DFT results

crystal  space group  theory  formation energy from the elements [eV atom⁻¹]
Zn5S3SeTe  C2221  DFT (PBEsol)  -0.7